DFT results

crystal & system & theory & remark & ⁶¹Ni quadrupole coupling constant [MHz] \\
\hline
hafnon (hafnium(IV) silicate) & Ni$_\text{Hf}$ center, charge 0, spin 1, about C1 symmetry, nucleus: Ni with 6 O at 2.02 to 2.21 Å, part of the defect and with the most spin & DD-PBE0 on HSE06 geometries & not checked against measurements & 8.69 \\